Simulation summary

transition-state theory on r2SCAN+rVV10 run on bare tungsten(110), triethylaluminium adsorbed on a full inhibitor layer of butanethiol (bound by BuSH → C4H9S* + ½ H2; 6.1 per nm²), surface cell area 1.48 nm², p = 10 Pa (remark: not checked against measurements; with estimated vibrations) finished: log10 of the equilibrium fractional coverage by the intact molecule, ignoring reactions (250 °C) = -9.3
rev-vdW-DF2//r2SCAN+rVV10 run on clean TiN(100), reaction Mo(CO)6 → Mo(CO)5* + CO* at a full inhibitor layer of butanoic acid (bound by nPrCOOH → C4H7O2* + ½ H2; 5.6 per nm²), less one molecule per cell,, slab cell with a surface area of 1.78 nm² (remark: not checked against measurements; a product has no bond to the surface, and might desorb) finished: reaction energy (from the separated reactants to the adsorbed products) = 0.92 eV
transition-state theory on HSE06-D3(BJ)//r2SCAN+rVV10 run on amorphous HfO2 surface with an OH density of 6.7 nm⁻², reaction O-H* + Hf(OiPr)4 → O-Hf(OiPr)3* + iPrOH (Hf(OiPr)4 = tetraisopropoxohafnium) at a full inhibitor layer of bis(dimethylamino)dimethylsilane (bound by SiMe2(NMe2)2 + H* → SiC4H12N* + C2H7N; 1.7 per nm²), surface cell area 1.19 nm², p = 10 Pa (remark: not checked against measurements; a surface atom is drawn up, over an unknown barrier; crowded by its periodic images; from a constrained structure, not a true saddle; one patch of a glass that a learned potential made; the top may be a constrained point on the way into the layer; with estimated vibrations) finished: Arrhenius activation energy of the reaction from the adsorbed state (250 °C) = 1.36 eV, log10 of the rate constant of the reaction from the adsorbed state in s⁻¹ (250 °C) = -1.8
transition-state theory on rev-vdW-DF2//r2SCAN+rVV10 run on amorphous SiO2 with 4.1 OH per nm², reaction O-H* + Ru(EtCp)2 → O-Ru(EtCp)* + EtCpH (Ru(EtCp)2 = bis(ethylcyclopentadienyl)ruthenium) at a full inhibitor layer of (3-aminopropyl)triethoxysilane (bound by APTES + H* → SiC7H18NO2* + C2H6O; 1.4 per nm²), less one molecule per cell,, 1.45 nm² cell, gas at 10 Pa (remark: not checked against measurements; one patch of a glass that a learned potential made; the slab has a lower form; with estimated vibrations) finished: log10 of the rate constant of desorption of the gaseous product in s⁻¹ (250 °C) = 7.4, log10 of the reaction probability per collision (250 °C) = -20.4